Computed values

Formula, Symmetry, Functional, Result, experiment
half-Heusler hafnium nickel tin, "F4̄3m, #216", BEEF-vdW, calculated least direct gap 1.11 eV, -
cubic Fe₂CoGa, "F4̄3m, #216", vdW-DF3-opt2, net magnetic moment 1.26 μB/atom, "Fe2CoGa (L2_1, Fm-3m): saturation moment per atom 1.27 μB"